| compound | symmetry | system | method | remark | result |
|---|---|---|---|---|---|
| HNMe2 adsorbed on bare Ag(111) | - | coverage 0.87 per nm², intact | r²SCAN+rVV10 | - | adsorbate net charge from Bader analysis 0.06 e; adsorbate-induced work function change -0.76 eV |
| the product complex of the gas-phase ligand exchange MnCp2 + AlCl3 → MnCpCl + AlCpCl2 | - | sextet | r²SCAN-D4//ωB97X-D3(BJ) (ωB97X-V for some structures) | not checked against measurements; a ground state's spin is unsure | H(298 K) − ΣH(free reactants, 298 K) -123.5 kJ mol⁻¹ |
| metathesis reaction Mo(CH$_2$CHCH$_2$)$_4$ + SiH$_2$Cl$_2$ → Mo(CH$_2$CHCH$_2$)$_3$Cl + SiH$_2$ClCH$_2$CHCH$_2$ in the gas phase | - | - | ωB97X-D3(BJ) | - | S(products) − S(reactants) at 298 K and 1 bar 67.0 J/(mol K); zero-point energy difference (products minus reactants) -10.0 kJ mol⁻¹ |
| rearranged form of bare monoclinic HfO2(001), then modified (added HCl: 5.7 per nm²) | - | recoil ejection of HfCl from the surface, 15.44 eV recoil of HfCl as a whole along the outward surface normal, 5 Hf-O and 1 Hf-Cl bonds to the surface, Hf 2.21 Å below the highest atom, 1.06 nm² cell, 0 K, single trajectory, departing fragment = kicked atoms plus any ligands still attached, minus any atoms that broke away | r²SCAN molecular dynamics | may be off, as the trajectory didn't conserve energy well | magnetic moment within the departing fragment's atomic spheres at 162.95 fs 0.00 Bohr magnetons; magnetic moment within the departing fragment's atomic spheres at 220.01 fs 0.00 Bohr magnetons; magnetic moment within the departing fragment's atomic spheres at 279.72 fs 0.00 Bohr magnetons; magnetic moment within the departing fragment's atomic spheres at 339.57 fs 0.00 Bohr magnetons |
| diamond-cubic Ge | - | complex formed by a hydrogen interstitial and substitutional tin (H$_{i}$–Sn$_{Ge}$), at the measured lattice, charge 0, spin 1/2, about C3v symmetry, nucleus: Ge with 4 Ge at 2.45 Å, 4.11 Å from the atom with the most spin, mean of 3 alike | r²SCAN on HSE06 geometries | this charge is never the stable one; sensitive to the k-mesh | atomic spin population (Voronoi partitioning) 0.021 electrons |
| Ni diffusion in bulk Cu | - | - | RPBE | the same calculation in r2SCAN missed its lab check | energy of substitutional Ni above the most favourable Ni configuration there 0.00 eV; energy of the Ni_Cu–V_Cu pair relative to the most stable Ni state there 0.99 eV |
| rhombohedral perovskite LaAlO$_3$ | - | complex formed by a lanthanum-site vacancy and hafnium on the aluminum site (V$_{La}$–Hf$_{Al}$), most favourable atomic arrangement for each defect charge | DD-r²SCAN | rough, as the host's stress is far from linear; the supercell may bias an open shell's anisotropy; not checked against measurements | dΔE_f/dε for (001) in-plane biaxial strain (positive in tension), q = -1, ε$_F$ = 0 at the VBM -225 meV/%; lowest slope of formation energy vs. tensile strain among defect orientations, uniaxial stress along [100], charge -1, Fermi level at the valence band maximum -174 meV/%; formation energy change per unit tensile strain under [100] uniaxial stress, highest value over orientations, q = -1, E$_F$ at the valence band maximum 14 meV/% |
| thermal ALD of Ir on Ir(100) from Ir(CH2CHCH2)3, then O2, then H2 | - | doses: 10 Pa for 2 s then 100 Pa for 10 s then 100 Pa for 10 s, with 5 s purges | a mean-field microkinetic model on rev-vdW-DF2 (worse than guessing on published processes) | this model missed its lab check; the model has no sink for the precursor's carbon, so any that stays limits growth; self-limited growth | net Ir GPC at 200 °C 1.2 atoms/nm²; net Ir GPC at 300 °C 1.1 atoms/nm² |
| amorphous Ga-Zn mixed oxide with a molar Ga-to-Zn ratio of 1:1 | - | O atom (bonded to 3 Ga; 3.64 Å from the defect) at interstitial H (charge -1; as H on metal; nearest metals Zn at 1.6 Å, Zn at 2.0 Å, Zn at 3.2 Å, Ga at 3.2 Å and Zn at 3.5 Å) | r2SCAN meta-GGA | such values missed their lab check; a learned potential made the glass; usually not the lowest form at this charge | C_Q (e²qQ/h) of ¹⁷O 5.63 MHz; asymmetry η$_Q$ of the quadrupole coupling tensor 0.60 |
| OH-terminated m-ZrO$_2$(-111) (4.5 bridging OH nm⁻²) | - | N atom (in C6H17HfN2O; bonded to 2 C and Hf, and to Zr of the surface) of the adsorbed product of the step O-Hf(NEtMe)3* + H2O → O-Hf(NEtMe)2(OH)* + HNEtMe (earlier: Hf(NEtMe)4 binds at O-H and loses NEtMe as HNEtMe), areal coverage of 0.75 per square nanometer | r²SCAN ΔSCF on r²SCAN+rVV10 geometries | its lab check passed, but had no case like this; the product may have lower forms | N 1s BE (vs. E$_{vac}$ of the adsorbate-free surface, one-point calibration to experiment) 402.50 eV |
| ordered Hf$_{0.5}$Zr$_{0.5}$O$_2$ | Pc, #7 | complex formed by tantalum on the hafnium site and silicon on the hafnium site (Ta$_{Hf}$–Si$_{Hf}$), polar orthorhombic phase, Hf and Zr in alternate (001) planes, charge 0, spin 1/2, about C1 symmetry, nucleus: Hf with 7 O at 2.03 to 2.29 Å, 3.74 Å from the atom with the most spin | r²SCAN on HSE06 geometries | hardly checked against measurements for such a metal; this charge is never the stable one; the isotropic part lacks core polarization | isotropic component of the ¹⁷⁷Hf hyperfine tensor 1.24 MHz; ¹⁷⁷Hf dipolar HFC A$_{dip}$ (A∥ = A$_{iso}$ + 2A_dip) 0.41 MHz |
| antiferroelectric orthorhombic (Pbca) ZrO$_2$ doped with nitrogen at 3.12% of the anion sites and compensated by vacancies at 1.56% of the oxygen sites | - | epitaxially constrained to the polar phase's 0% biaxially strained (001) plane, in its own most stable orientation, Zr$_{32}$O$_{61}$N$_2$ cell | HSE06 on r²SCAN+rVV10 geometries | not checked against measurements | energy relative to the polar orthorhombic Pca2_1 film -3.5 meV per formula unit |
| chlorinated rutile TiO2(110), with 2.6 terminal Cl and 2.6 bridging Cl per nm² | - | surface Ti atom (bonded to 5 O and Cl; 2.7 Å below the adsorbate-free surface's top heavy atom) beside reacted F2 (split into 2 × F (on Ti)), areal coverage of 0.87 per square nanometer | r²SCAN ΔSCF on r²SCAN+rVV10 geometries | its lab check passed, but had no case like this; the substrate's Ti line converged slowly; other products may be lower; less sure for a transition metal in a compound | Ti 2p3/2 initial-state shift vs. the substrate line -0.32 eV |
| AlSb:C (F-43m, N_C = 2.7×10²⁰ cm⁻³, 1.56% of Sb sites) | - | periodic doping, neutral charge state, lattice vectors held at pristine r2SCAN+rVV10 values, SOC off | r2SCAN meta-GGA | the same calculation in HSE06 missed its lab check | optical effective mass of holes m*$_{opt}$ 0.410 m₀; unscreened plasma energy ħω_p 0.949 eV |
| cubic ordered Mg$_{0.125}$Zn$_{0.875}$Se | F-43m, #216 | boron on the selenium site (B$_{Se}$), ordered-alloy host, Wyckoff position 16e, coordinated by 4 Zn atoms (mean bond length 2.47 Å) | HSE06 hybrid DFT | a charge may not be stable | ZPL energy for electron capture by the 0 charge state 1.31 eV; reorganization energy for electron capture by the q = 0 defect 1.16 eV; mean phonon energy ħω for electron capture at q = 0 15 meV; lower bound to the Huang-Rhys S factor for electron capture at a centre in charge state 0 79.3; configuration-coordinate crossing-point barrier for electron capture by the 0 charge state 0.00 eV |
| a free-standing (111) film of 6 cation layers cut from polar orthorhombic (Pca21) HfO2 | - | polar axis c, with 1 × (OH⁻ added on the positive face and H⁺ added on the negative face), doped with 1 Ti for Hf per 45 Å² cell, dopants in the outermost cation layer at the polarization's positive face | r²SCAN+rVV10 | not checked against measurements | mean change on doping in the bond vectors of cation layer 1, counted from the polarization's positive face 0.10 angstrom; mean change on doping in the bond vectors of cation layer 2, counted from the polarization's positive face 0.02 angstrom; mean change on doping in the bond vectors of cation layer 3, counted from the polarization's positive face 0.01 angstrom; mean change on doping in the bond vectors of cation layer 4, counted from the polarization's positive face 0.00 angstrom; mean change on doping in the bond vectors of cation layer 5, counted from the polarization's positive face 0.00 angstrom; mean change on doping in the bond vectors of cation layer 6, counted from the polarization's positive face 0.00 angstrom |
| gas-phase reaction Ru(C2H5)Cp(CO) + Si(NH2)(OSiH3)3 → RuH(NHSi(OSiH3)3)(C2H5)Cp(CO) | - | second reactant: a molecular model of an amino group on oxide; surface modeled: silicon oxynitride | ωB97X-D3(BJ) | a species has a lower, rearranged form | S(products) − S(reactants) at 298 K and 1 bar -211.7 J/(mol K); zero-point energy difference (products minus reactants) 4.7 kJ mol⁻¹ |
| step in which adsorbed CH$_3$CH$_2$OH and adsorbed F react to give adsorbed CH$_3$CH$_2$O and adsorbed HF on Pt(111) | - | - | harmonic transition-state theory on r²SCAN+rVV10//rev-vdW-DF2 | the same calculation in rev-vdW-DF2 missed its lab check on barriers | base-10 logarithm of the per-site reverse rate constant in s⁻¹ at 300 °C and unit coverages 10.6 |
| polar Pca2₁ phase of Hf$_{0.5}$Zr$_{0.5}$O$_2$ with 6.25 cat.% Ge and 6.25 cat.% Ti | - | zero stress, single Hf$_{14}$Zr$_{14}$Ge$_2$Ti$_2$O$_{64}$ SQS, homogeneous polarization switching via Pbcm, O ions crossing the cation planes | r2SCAN meta-GGA | the same calculation in r2SCAN+rVV10 missed its lab check; real films switch at far lower fields | intrinsic switching field from the maximum slope of the energy path, forward 16.2 MV/cm; intrinsic coercive field for backward switching, from the steepest slope of the energy path 16.7 MV/cm |
| zinc-blende-type GaN alloyed with Li and Hf at cation fractions of 12.5% and 25%, respectively | - | zero external stress, random alloy modelled by one Ga$_{30}$Hf$_{12}$Li$_6$N$_{48}$ SQS | r²SCAN+rVV10 | - | mean q$_B$(Ga) 1.62 e; mean q$_B$(Li) 0.88 e; mean q$_B$(Hf) 2.30 e; mean q$_B$(N) -1.70 e |
| Mo(110)-(2×1)-O (θ = 1/2, 3-fold hollow sites) | - | surface Mo atom (bonded to O and 10 Mo, and to O of the adsorbate; 1.1 Å below the adsorbate-free surface's top heavy atom; one of 3 alike) beside reacted Ti(OiPr)4 (split into C9H21O3Ti (on Mo and O) and C3H7O (on Mo)), areal coverage of 0.55 per square nanometer | r²SCAN on r²SCAN+rVV10 geometries | other products may be lower | atoms-in-molecules (AIM) charge on Mo in the ground state 0.62 e; Bader charge on core-ionised Mo, counting the hole's positive charge 0.17 e; range of initial-state Mo 3d5/2 core-level shifts among like atoms (max − min) 0.09 eV |
| F interstitial in amorphous InGaZnO$_4$ (cooling rate 270 K/ps) | - | site where it relaxes to a fluoride ion in the -1 charge state, F coordinated to Ga (1.97 Å) and In (2.18 Å), Fermi level at the CBM, relative to ½F$_2$ | DD-PBE0 | a learned potential made the glass; not checked against measurements; one site in one model | formation energy of the defect in the -1 charge state -3.75 eV |
| amorphous In-Ga-Zn-O (In:Ga:Zn = 1:2:1) | - | Ga atom (bonded to 6 O; 3.99 Å from the defect) at an O vacancy with one H 2.3 Å away (charge -1; as H on metal; the missing O was bonded to 1 In, 2 Ga and 1 Zn; the metals nearest to the vacant site are Ga at 1.6 Å, In at 1.7 Å, Ga at 2.5 Å, Zn at 2.6 Å and In at 3.7 Å) | r2SCAN meta-GGA | not checked against measurements; a learned potential made the glass; metals trap two of the electrons, and in HSE06 such forms are almost never as stable as charge +1; without the cell's charged background, about 0.2 eV higher per unit of positive charge; with the core hole its sign may differ | Ga 1s binding energy shift without final-state effects, relative to the Ga average in the defect-free film -0.57 eV; initial-state contribution to the Ga 1s binding energy shift, referenced to the same atom with no defect present -0.08 eV |
| clean (10-10) surface of β-Si$_3$N$_4$ | - | Si atom (in SiH3; bonded to 3 H, and to N of the surface) of reacted SiH4 (split into SiH3 (on N) and H (on Si)), areal coverage of 0.76 per square nanometer | HSE06 ΔSCF on r²SCAN+rVV10 geometries | not checked against measurements; other products may be lower | Si 2p3/2 binding energy shift relative to Si bonded to 4 H in gas-phase SiH$_4$ -0.56 eV |